According to DFT-r2SCAN, an O atom (bonded to 1 In and 2 Ga; 2.76 Å from the defect) at interstitial H (charge -1; as a hydroxyl; nearest metals Zn at 2.7 Å, In at 2.7 Å, Ga at 3.0 Å, Ga at 3.1 Å and In at 3.2 Å) in amorphous InGaZnO4 of low density (5.24 g/cm³) (remark: not checked against measurements; a learned potential made the glass; metals trap two of the electrons, and in HSE06 such forms are almost never as stable as charge +1; includes a lasting rearrangement of the glass; without the cell's charged background, about 0.2 eV higher per unit of positive charge; with the core hole its sign may differ) has an initial-state O 1s binding-energy shift (relative to its element's mean in the defect-free film) of -0.22 eV and an initial-state O 1s binding-energy shift (relative to the same atom without the defect) of -0.17 eV.